## Ca4LiSn2 (R-3m, rhombohedral)
PET-OMat-S (machine-learned potential) results
volume: 31.0 Å³ per atom

## IrCoCu2Al6 (P3m1, trigonal)
PET-OMat-S (machine-learned potential) results
elastic constant C44: 71.13 GPa
Poisson's ratio (Hill average): 0.256
longitudinal speed of sound in a polycrystal: 6.080 km/s
transverse speed of sound in a polycrystal: 3.480 km/s
elastic Debye temperature: 467.9 K

## ZnGa2GeO6 (P-6m2, hexagonal)
LDA results
density of states within about 0.2 eV of the Fermi level: 0.069 states/eV per atom

## MnRu3 (Pmmn, orthorhombic), +2.4% biaxial strain in the (001) plane, other dimensions held
PBEsol results
net moment: 0.13 μB per atom